{"formula": "α-cristobalite SiO2(101) with 4.9 Q³ silanols/nm²", "case": "C atom (in C7H13HfN2; bonded to H, 2 C and Hf; one of 5 alike) of the adsorbed product of the step O-Hf(C5H5)(NMe2)2* + NH3 → O-Hf(C5H5)(NH2)(NMe2)* + HNMe2 (earlier: HfCp(NMe2)3 binds at O-H and loses NMe2 as HNMe2), coverage 0.61 × 10¹⁴ cm⁻²", "xc": "r²SCAN+rVV10", "remark": "the product may have lower forms", "r(C-H) [Å]": 1.08, "C–C bond length [Å]": 1.42, "r(C-Hf) [Å]": 2.47, "height above the topmost non-hydrogen atom of the adsorbate-free surface [Å]": 2.4}